HSE predicts that three-coordinate P bonded to three Ge atoms in place of a dangling-bond Ge near the GeO₂/Ge(001) boundary (0.8 angstroms inside the germanium from interface 1) (remark: one site in one model; shallow levels aren't counted) has a stable charge q for EV ≤ EF ≤ EC of Ge of 0.00 e. r²SCAN predicts that interstitial hydrogen near the interface between HfO₂ and Ge(001) (0.5 Å into the Ge from interface 2, the lower (001) face of Ge against HfO2, bonded to 1 O at charge +1, bonded to 1 O at charge -1) (remark: one site in one model; shallow levels aren't counted; its depth differs with its charge) has a stable charge q for EV ≤ EF ≤ EC of Ge of 1 e. TASK gives oxygen vacancy near the interface of germanium (001) with Al₂O₃ (amorphous Al₂O₃ side, 0.4 Å from Ge/Al₂O₃ interface 1 at the upper Ge(001) face, site with 1 Al and 2 Ge as bonded neighbors) (remark: one site in one model; shallow levels aren't counted) a stable charge q for EV ≤ EF ≤ EC of Ge of 0.00 e.